Simulation summary

r2SCAN predicts that a Ga atom (bonded to 4 O; 3.33 Å from the defect) at interstitial H (charge -1; as H on metal; nearest metals Ga at 1.6 Å, Ga at 2.1 Å, Zn at 3.3 Å, In at 3.3 Å and Ga at 3.3 Å) in amorphous InGaZnO4 (remark: not checked against measurements; a learned potential made the glass; usually not the lowest form at this charge; without the cell's charged background, about 0.2 eV higher per unit of positive charge; with the core hole its sign may differ) has an initial-state contribution to the Ga 1s binding energy shift from the average over Ga atoms in the defect-free film of -0.38 eV and a Ga 1s binding energy shift without final-state effects, relative to the same atom in the absence of the defect of 0.00 eV.